Simulation summary

At the rev-vdW-DF2 level, Ti(CH2)(CH3)Cp2 adsorbed on Si/Ti-terminated C54-TiSi2(131) (axes a < b < c) shows a net Bader charge of the adsorbate of -1.04 e, a work function shift on adsorption at 1 adsorbate per 1.84 nm² of -0.80 eV and an ω_max of the adsorbate (harmonic) of 3158 1/cm.
At the r²SCAN+rVV10 level, AlMe2Cl adsorbed on hydroxylated tetragonal SrTiO3(001), SrO-ended, with 3.3 OH that bridge two Sr and 3.3 lattice OH per nm² (coverage 0.83 per nm², intact) (remark: partly dissociated, with a bond stretched by over 18%; the real surface's reconstruction is left out; the surface is metastable, as it has a lower form) shows a net Bader charge of the adsorbate of 0.02 e and a vacuum level shift upon adsorption of 1.06 eV.
At the r²SCAN+rVV10 level, Ta(NtBu)(NMe2)3 adsorbed on bare Cu(111) (non-dissociative adsorption, θ = 0.67 nm⁻²) shows a net Bader charge of the adsorbate of 0.03 e and a ΔΦ of -1.20 eV.
At the r²SCAN+rVV10 level, acetylacetone (enol) adsorbed on hydroxylated monoclinic ZrO2(-111), with 4.5 bridging OH per nm² (non-dissociative adsorption, θ = 0.75 nm⁻²) (remark: at best metastable, as a reacted form is lower in r2SCAN+rVV10; a bond of the surface opens) shows a net Bader charge of the adsorbate of -0.18 e and a vacuum level shift upon adsorption of -0.32 eV.
At the r²SCAN+rVV10 level, benzaldehyde adsorbed on bare Mo(110) (non-dissociative adsorption, θ = 0.89 nm⁻²) shows a net Bader charge of the adsorbate of -1.69 e and a ΔΦ of -0.62 eV.
According to rev-vdW-DF2, P adatom on Rh(111) has a net Bader charge of the adsorbate of 0.16 e, a work function shift on adsorption at 1 adsorbate per 1.01 nm² of -0.02 eV and an ω_max of the adsorbate (harmonic) of 354 1/cm.
According to rev-vdW-DF2, atomic C adsorbed on Mo/N-terminated β-Mo2N(001) has a net Bader charge of the adsorbate of -1.26 e, a work function shift on adsorption at 1 adsorbate per 1.08 nm² of 0.07 eV and an ω_max of the adsorbate (harmonic) of 598 1/cm.
At the r²SCAN+rVV10 level, SiH2Cl2 adsorbed on TiN(111), with a full layer of O in the places of the next N, and H on one O in three (coverage 1.08 per nm², intact) (remark: an idealized termination) shows a net Bader charge of the adsorbate of 0.01 e and a ΔΦ of 0.02 eV.
According to r²SCAN+rVV10, WOCl4 on clean α-Al2O3(0001) (non-dissociative adsorption, θ = 0.73 nm⁻²) (remark: partly dissociated, with a bond stretched by over 18%; at best metastable, as a reacted form is lower in r2SCAN+rVV10; a bond of the surface opens) has a net Bader charge of the adsorbate of -0.61 e and a vacuum level shift upon adsorption of 0.37 eV.
According to r²SCAN+rVV10, TiCl4 on AlN(10-10) with every top Al capped by one NH2 and every top N capped by one H (non-dissociative adsorption, θ = 1.08 nm⁻²) has a net Bader charge of the adsorbate of -0.24 e and a vacuum level shift upon adsorption of 2.01 eV.
According to r²SCAN+rVV10, MoCl5 on hydroxylated rutile SnO2 (110) with 4.7 on-top OH and 4.7 bridging OH groups per nm² (non-dissociative adsorption, θ = 0.78 nm⁻²) has a net Bader charge of the adsorbate of -0.17 e, a vacuum level shift upon adsorption of 0.70 eV and an absolute net spin population of the adsorbate from Hirshfeld analysis of 0.98 μB.
At the r²SCAN+rVV10 level, Zr(NEtMe)4 adsorbed on bare α-quartz SiO2(0001), closed by siloxane bridges (coverage 0.70 per nm², intact) shows a net Bader charge of the adsorbate of 0.03 e and a vacuum level shift upon adsorption of 0.08 eV.